Calculated properties

When B4N3P [Pm] is calculated with r²SCAN, the calculated Eg^dir is 1.922 eV. We ran GGA-PBEsol on SrMg₂H₆ [P3̄1m, no. 162] and found that its calculated Eg^dir is 2.714 eV. When MgSnBr₆ [R3̄, no. 148] ((0001) in-plane biaxial strain of -1.5%) is calculated with evGW@r2SCAN, the calculated Eg^dir is 3.533 eV. When In₅Al₃As₈ [R3m, no. 160] is calculated with HSE, the calculated Eg^dir is 0.937 eV. When MgTiN2 [R-3m] (+1% biaxial strain in the (0001) plane) is calculated with r²SCAN, the calculated Eg^dir is 1.721 eV. We ran TASK on HfPtS₄ [P3̄m1, no. 164] ((0001) in-plane biaxial strain of -1%) and found that its calculated Eg^dir is 2.023 eV. When ZnCdTe2 [Pmc21] is calculated with DFT-LDA, the calculated Eg^dir is 0.957 eV. We ran HSE on Na₂AcYSe₄ [P2/m, no. 10] and found that its calculated Eg^dir is 2.979 eV. We ran HSE on GeSnO₃ [R3̄, no. 148] and found that its calculated Eg^dir is 3.767 eV. When FrInO₂ [I4̄2d, no. 122] (+2% strain along the [100] axis, no transverse cell relaxation) is calculated with SCAN+rVV10, the calculated Eg^dir is 2.089 eV. When Sr2HgO2Cl2 [C2/m] is calculated with evGW@r2SCAN, the calculated Eg^dir is 6.842 eV. When PbAt2 [P63mc] (-1.2% uniaxial strain along [11-20]) is calculated with HSE, the calculated Eg^dir is 2.107 eV. When Fr₃Cs₃H₂Cl₄ [C2/m, no. 12] is calculated with r2SCANh, the calculated Eg^dir is 3.892 eV. When InAl3As4 [I-42m] (on the lattice of InAl3P4) is calculated with HSE, the calculated Eg^dir is 2.061 eV. When Sr₄AlGa₃O₁₀ [Fmm2, no. 42] is calculated with HSE, the calculated Eg^dir is 3.684 eV. We ran PBEsol+D3 on MgZnSeTe [R3m, no. 160] ((0001) in-plane biaxial strain of -0.8%) and found that its calculated Eg^dir is 1.473 eV.